First-principles data

r²SCAN+rVV10 predicts that acetylacetone (enol) adsorbed on bare WC(0001), ending in W (coverage 1.14 per nm², intact) has a shortest bond from adsorbate C to surface W of 2.20 Å, a shortest bond from adsorbate O to surface W of 2.06 Å, a shortest bond from adsorbate H to surface W of 2.01 Å, a largest change in C-O bond length on adsorption of 0.128 Å, a largest change in C-C bond length on adsorption of 0.074 Å and a largest change in C-H bond length on adsorption of 0.053 Å.